With HSE06, on the structure from r²SCAN+U, we obtain for tetragonal Gd2MoO6 [I41/acd] an electronic permittivity of 4.13.
Calculations on tetragonal La2ReO5 [I4/m] with HSE06 yield a calculated band gap of 2.16 eV.